## monoclinic ordered Ga0.875Al0.125P0.875As0.125 (Cm), Ge_P defect (site 1 of 7), 1 in 14
DFT-LDA results
remark: doubtful
net spin moment of the cell: 0.005 μB
largest spin moment on one atom: 0.001 μB

## tetragonal Sr2NiTeO6 (I4/m), neutral V_Sr defect, 30-atom cell
DFT-LDA results
remark: not the ground state; doubtful: the moment doesn't fit the electron count, so bands are partly filled on this k-mesh
net spin moment of the cell: 7.431 μB
largest spin moment on one atom: 1.670 μB

## monoclinic RbBS3 (P21/c), Ba_Rb defect, 1 in 8
vdW-DF2 results
net spin moment of the cell: 1.005 μB
largest spin moment on one atom: 0.310 μB

## Cs2AgCl7 (C2/m), neutral Cl vacancy (2-fold site), 30-atom cell
r2SCAN+D3(BJ) results
net spin moment of the cell: 1 μB
largest spin moment on one atom: 0.266 μB

## orthorhombic Fr2TlTaO4 (Imm2), neutral V_Ta defect, 32-atom cell
r2SCAN meta-GGA results
net spin moment of the cell: 5 μB
largest spin moment on one atom: 1.457 μB

## monoclinic SiWO5 (C2/c), B_Si defect, 1 in 4
r2SCAN meta-GGA results
net spin moment of the cell: 1 μB
largest spin moment on one atom: 0.087 μB

## orthorhombic NaAlP2S6 (Fdd2), As_S defect (site 2 of 3), 1 in 24
DFT (PBEsol) results
net spin moment of the cell: 1 μB
largest spin moment on one atom: 0.328 μB

## Cs3Rb2AuBi2 (R-3m), neutral Rb vacancy, 32-atom cell
r2SCAN+D4 results
net spin moment of the cell: 0.959 μB
largest spin moment on one atom: 0.051 μB

## CaMg6VO8 (P4/mmm), neutral O vacancy (next to 5 Mg and 1 V), 32-atom cell
r2SCAN+D3(BJ)-ATM results
net spin moment of the cell: 6 μB
largest spin moment on one atom: 2.361 μB

## rhombohedral Y2Sc2In3N7 (R3m), neutral V_In defect (site 1 of 3), 42-atom cell
r2SCAN meta-GGA results
remark: doubtful: the moment doesn't fit the electron count, so bands are partly filled on this k-mesh
net spin moment of the cell: 2 μB
largest spin moment on one atom: 0.375 μB

## orthorhombic SrCaZnPAs (Cmc21), neutral Zn_P defect, 30-atom cell
r2SCAN meta-GGA results
net spin moment of the cell: 1 μB

## FePtSb6 (C2/m), Ir substituting for Pt, 1 in 4
DFT (PBEsol) results
remark: doubtful: the moment doesn't fit the electron count, so bands are partly filled on this k-mesh
net spin moment of the cell: 0.750 μB
largest spin moment on one atom: 0.243 μB